Computed values

Compound & Theory & Plasma energy ħω_p [eV] & Fermi velocity vF (rms) [×10⁵ m/s] \\
\hline
half-Heusler AuDyPb & r2SCAN & 0.31 & 2.24 \\